compound & case & functional & Bader atomic charge of the Ti atom taking part in the reaction, at the transition state [e] & Bader atomic charge of the C atom taking part in the reaction, at the transition state [e] & Bader atomic charge of the H atom taking part in the reaction, at the transition state [e] \\
\hline
bare (100) face of TiN & reaction Mo(cht)(CO)3 → C10H7MoO3* + H* (by C-H scission, on the surface's metal atoms; Mo(cht)(CO)3 = tricarbonyl(cycloheptatriene)molybdenum) at a full inhibitor layer of pyridine (bound by pyridine → C5H4N* + ½ H2; 4.5 per nm²), surface cell area 1.78 nm² & r2SCAN+rVV10 & 1.95 & -0.40 & 0.19 \\